When TiCe2Cs2S6 [C2/m, No. 12] is calculated with r²SCAN+rVV10, the calculated full band gap of the gapped spin channel is 2.02 eV.
We ran DFT-HSE06 on MoY3O6 [R-3, No. 148] and found that its calculated band gap is 3.2 eV.
We ran DFT-r2SCAN on CuNiScY [Amm2, No. 38] and found that its reflectance at 450 nm is 49 %, its reflectance at 550 nm is 53 %, its reflectance at 633 nm is 58 % and its reflectance at 650 nm is 58 %.
We ran r²SCAN+rVV10 on Mg2KRb2Cl7 [I4/mmm, No. 139] and found that its K quadrupolar coupling constant CQ (absolute value) is 0.244 MHz, its highest zero-field quadrupole resonance frequency of the K nuclei is 0.122 MHz, its main component Vzz of the EFG tensor at Mg is -0.28 ×10²¹ V/m², its Mg quadrupolar asymmetry parameter ηQ is 0.00, its Mg quadrupolar coupling constant CQ (absolute value) is 1.36 MHz and its highest zero-field quadrupole resonance frequency of the Mg nuclei is 0.407 MHz.
When Rh3CaSi2 [Imma, No. 74] is calculated with DFT-r2SCAN, the V/N is 16 Å³ per atom.
We ran r²SCAN+rVV10 on C12H13NO4 [P-1, No. 2] and found that its shear elastic modulus is 4.6 GPa, its Young modulus is 12.2 GPa, its Poisson ratio (ν) is 0.33, its theoretical density is 1.45 g/cc, its inverse volume compressibility is 10.3 GPa and its A^U is 5.9.
When BiSr8Sb5 [I-4, No. 82] is calculated with DFT-HSE06, the calculated band gap is 0.0 eV.
When Nb3Ti3GeSi2 [P-62m, No. 189] is calculated with DFT-r2SCAN, the n(Ge 4p) per atom summed over filled states is 3.1, the occupied Ge 4p band center relative to the Fermi level is -3.55 eV, the n(Si 3p) per atom summed over filled states is 3.0 and the occupied Si 3p band center relative to the Fermi level is -3.56 eV.
When Mg13Sc3 [Amm2, No. 38] is calculated with DFT-r2SCAN, the reflection dip wavelength λ_dip is 400 nm and the reflectivity at the dip wavelength is 60 %.
We ran DFT-r2SCAN on AgPd4Sr [F-43m, No. 216] and found that its average Bader volume of Sr is 16.4 Å3, its average Bader volume of Pd is 18.6 Å3 and its average Bader volume of Ag is 19.9 Å3.
We ran DFT-r2SCAN on K3Os2P3 [P21/m] and found that its ΔHf is -0.5 eV atom⁻¹.
When CaNi2Si [Pmmn] is calculated with DFT-r2SCAN, the 3d-projected local density of states at the Fermi level per eV per calcium atom is 0.15, the 3d-projected local density of states at the Fermi level per eV per nickel atom is 0.32 and the 3p-projected local density of states at the Fermi level per eV per silicon atom is 0.28.
We ran DFT-r2SCAN on the 193Ir Mössbauer spectrum of BiCuIrO5 [P-1] and found that its mean IS (vs. metallic Ir) is -0.28 mm/s.
We ran r²SCAN+U on V2O3F3 [P1, No. 1] and found that its CBM effective mass is 3.50 mₑ.
When WBi2O6 [Pca2_1, No. 29] is calculated with DFT-r2SCAN, the CBM effective mass is 1.70 mₑ.
We ran r²SCAN+U shifted to the HSE06 gap on Yb2Be2NiSi2O10 [P21/c] and found that its refractive index n (λ → ∞) is 1.78, its high-frequency dielectric constant ε∞ is 3.18, its refractive index at a wavelength of 589 nm is 1.81, its long-wavelength birefringence is 0.060, its double refraction for 589 nm light is 0.077 and its V-number is 29.
We ran r²SCAN+rVV10 on Y4GeTe2Se [P2/m, No. 10] and found that its n(Y 4d) per atom summed over filled states is 2.1, its occupied Y 4d band center relative to the Fermi level is -3.27 eV, its n(Ge 4s) per atom summed over filled states is 1.3, its occupied Ge 4s band center relative to the Fermi level is -8.62 eV, its n(Ge 4p) per atom summed over filled states is 3.3 and its occupied Ge 4p band center relative to the Fermi level is -2.16 eV.
When ZrNp2Rb2S6 [C2/m, No. 12] is calculated with r²SCAN+rVV10, the CBM effective mass is 0.45 mₑ.
We ran DFT-r2SCAN on Chevrel phase Mo6LuS8 and found that its ΔHf is -1.0 eV atom⁻¹.
We ran DFT-r2SCAN on RhPrGe [Pnma, No. 62] and found that its reflection dip wavelength λ_dip is 630 nm and its reflectivity at the dip wavelength is 43 %.
We ran DFT-HSE06 on Ag2MgSe2O6 [C2/m, No. 12] and found that its calculated band gap is 3.6 eV.
We ran DFT-r2SCAN on Co2La8N [C2/m, No. 12] and found that its shear elastic modulus is 11.5 GPa, its Young modulus is 29.9 GPa, its Poisson ratio (ν) is 0.30, its theoretical density is 6.35 g/cc, its inverse volume compressibility is 22.9 GPa and its A^U is 1.8.
We ran DFT-HSE06 on CoK2Cl4F2 [C2/m, No. 12] and found that its highest Co on-site moment magnitude within atom-centered spheres is 1.15 μ_B.
When Ca6MgZn5 [Cmmm] is calculated with DFT-r2SCAN, the Ca–Zn nearest-neighbor distance is 3.13 angstrom and the Ca–Mg nearest-neighbor distance is 3.27 angstrom.